| Compound | Space group | Case | Theory | Remark | Franck–Condon shift d$_{FC}$ in charge state 0, from the geometry of charge state -1 [eV] | S (q = 0, from the q = -1 geometry) | Effective phonon frequency ħΩ for charge state 0 in the 0/-1 configuration coordinate diagram [meV] | Franck–Condon shift d$_{FC}$ in charge state -1, from the geometry of charge state 0 [eV] | S (q = -1, from the q = 0 geometry) | Effective phonon frequency ħΩ for charge state -1 in the 0/-1 configuration coordinate diagram [meV] |
|---|---|---|---|---|---|---|---|---|---|---|
| monoclinic HfO$_2$ | P2$_1$/c | $\mathrm{P_{O}}$ center, on the O site with 3 Hf neighbours at a mean 2.08 Å, net spin 1 μB at charge 0 and 0 μB at charge -1 | r2SCAN meta-GGA | one charge is never the lowest (negative U); such values missed their lab check | 0.88 | 22 | 33 | 0.91 | 21 | 35 |